Formula  Space group  Case  Functional  Remark  Result
tetragonal Al3Ti  No. 139  free-standing (101) nanofilm (thickness 0.79 nm), D022 structure, 9 atomic layers, both faces Al-terminated and cut 0.87 Å above the next Al layer  PBEsol on rescaled r²SCAN geometries  -  N(E_F) 0.417 states/(eV atom)
amorphous oxide of In and Zn in the atomic ratio 1:5  -  O atom (bonded to 1 In and 3 Zn; 3.77 Å from the defect) at interstitial H (charge +1; as a hydroxyl; nearest metals Zn at 2.4 Å, In at 2.8 Å, Zn at 2.8 Å, Zn at 2.8 Å and In at 2.9 Å)  LAK on r²SCAN geometries  such values missed their lab check; a learned potential made the glass; includes a lasting rearrangement of the glass; the sign means little, as η is near 1  ¹⁷O QCC (C_Q) -2.74 MHz
the gas-phase reaction MgFCl → MgCl + F  -  -  PBE0-D3(BJ)  not checked against measurements  BDE_298 553.6 kJ mol⁻¹; entropy of reaction, ΔS_rxn (T = 298 K, P = 1 bar) 127 J/(mol K)
hexagonal Pd2Si  No. 189  Pd_Si-V_Si pair  RPBE  the same calculation in r2SCAN missed its lab check on diffusion in compounds; may not be converged with the cell's size; the crystal distorts easily, so it may depend on the cell  migration energy E_m (∥ c) 0.30 eV; activation enthalpy for diffusion parallel to c, ΔH_f + ΔH_m, at stoichiometry and 300 °C 3.01 eV
monoclinic InGaZnO4  No. 10  Si substituting for Ga, Ga and Zn ordered in rows, charge +1, Cs symmetry, local vibrational mode: the 3rd highest of 4, mainly a stretch of O-Si  HSE06 at r²SCAN's lattice  its lab check passed, but had no case like this  harmonic frequency ω 816 cm^-1
clean Ru(0001) surface  -  tetrakis(dimethylamido)titanium adsorbed on a full inhibitor layer of acetylacetone (enol) (bound by Hacac → C5H7O2* + ½ H2; 2.5 per nm²), surface cell area 1.57 nm²  r²SCAN+rVV10  not checked against measurements  adsorption energy for molecular (undissociated) adsorption, negative if favorable -0.92 eV
homogeneous gas-phase Nb((CH3)3CN)(N(CH3)2)3 + NH3 reaction producing Nb((CH3)3CNH)(N(CH3)2)3(NH2)  -  -  ωB97M-V//ωB97X-D3(BJ)  not checked against measurements  enthalpy of reaction at 298 K -15.0 kJ mol⁻¹; ΔG_r at 1 bar and 100 °C 44.1 kJ mol⁻¹; ΔG_r at 1 bar and 200 °C 59.3 kJ mol⁻¹; ΔG_r at 1 bar and 300 °C 74.2 kJ mol⁻¹; ΔG_r at 1 bar and 400 °C 88.7 kJ mol⁻¹
gaseous HfCl4(PH3)  -  name: tetrachloro(phosphine)hafnium  ωB97M-V//ωB97X-D3(BJ)  -  weight of Cl-centered 3p orbitals in the vertical-ionization hole orbital 55 %; weight of P-centered 3p orbitals in the vertical-ionization hole orbital 31 %; weight of P-centered 3s orbitals in the vertical-ionization hole orbital 7 %; weight of H-centered 1s orbitals in the vertical-ionization hole orbital 4 %; root-mean-square orbital radius r_rms of the electron removed by vertical ionization 2.5 angstrom